hybrid DFT (HSE06) run on 4H-SiC [P63mc], B on Si's site next to vanadium (V, which isn't a vacancy) on Si's site, 4H polytype, charge -1, spin 1/2, on the hexagonal site of Si and the quasi-cubic site of Si, about C1 symmetry, nucleus: C with 3 Si at 1.87 to 1.88 Å and 1 V at 2.02 Å, 2.02 Å from the atom with the most spin finished: A(¹³C) principal value (smallest in magnitude) = -18.2 MHz, intermediate-magnitude principal value of the ¹³C hyperfine tensor = -19.9 MHz, principal ¹³C hyperfine coupling constant of largest magnitude = -21.5 MHz, core spin-polarisation contribution to the ¹³C Fermi contact term = 2.88 MHz
hybrid DFT (HSE06) run on C [Fd-3m], Au on C's site, charge -1, spin 1, about C3v symmetry, nucleus: C with 4 C at 1.50 to 1.57 Å, 2.57 Å from the atom with the most spin, mean of 6 alike finished: A(¹³C) principal value (smallest in magnitude) = -5.46 MHz, intermediate-magnitude principal value of the ¹³C hyperfine tensor = -6.35 MHz, principal ¹³C hyperfine coupling constant of largest magnitude = -7.39 MHz, core spin-polarisation contribution to the ¹³C Fermi contact term = 0.90 MHz